First-principles data

clean Co(0001) surface, surface Co atom (bonded to H and 9 Co; level with the adsorbate-free surface's top heavy atom; one of 4 alike) beside reacted H2Se (split into Se (on Co) and 2 × H (on Co)), coverage 1.19 per nm² by r2SCAN+rVV10 (remark: other products may be lower) -> internuclear distance of the cobalt-hydrogen bond 1.72 angstrom, lower end of the Co–Co bond-length range 2.41 angstrom, largest bond length d(Co–Co) 2.48 angstrom